Formula, Method, Remark, Result
amorphous Hf76Sr24 oxynitride with 16% N, r²SCAN, a learned potential made the glass, static dielectric constant 18.667
"amorphous In2O3-SnO2-WO3 (27.7 mol% SnO2 and 18.5 mol% WO3, balance In2O3)", r2SCAN+rVV10, a learned potential made the glass, harmonic heat capacity (100 K) 0.159 J/(g K); harmonic heat capacity (150 K) 0.230 J/(g K); harmonic heat capacity (200 K) 0.284 J/(g K); harmonic heat capacity (250 K) 0.323 J/(g K); harmonic heat capacity (300 K) 0.352 J/(g K); harmonic heat capacity (400 K) 0.389 J/(g K)